HSE06 ΔSCF on r2SCAN+rVV10 geometries gives a surface Hf atom (bonded to 5 O and 2 F, and to O of the adsorbate; 1.3 Å below the adsorbate-free surface's top heavy atom) beside intact adsorbed H2O2 on F-terminated monoclinic HfO2(001) (7.6 bridging F/nm²) (surface coverage 0.95 nm⁻²) (remark: its lab check passed, but had no case like this; one of several forms of this termination; the surface is metastable, as it has a lower form; less sure for a transition metal in a compound) a Hf 4f7/2 CLS relative to the substrate component of 0.55 eV.